First-principles data

Within DD-RSH-CAM, 2H-SiC in P63mc (-1.5% uniaxial strain along [0001]) is found to have a theoretical band-gap energy of 3.51 eV. As measured, unstrained SiC (2H, P63mc) has a band gap of 3.2 eV.
YRu2GeSi in Fmm2 was studied in AM05, where its theoretical band-gap energy equals 0.00 eV.